Simulation summary

PET-OMat-S (machine-learned potential) run on AgTeS (P1) (remark: doubtful: the cell and its end members may not have kept one structure) finished: energy of mixing ΔE_mix (reference states: AgS₂ and AgTe₂, both in space group Cc) = 30.11 meV per atom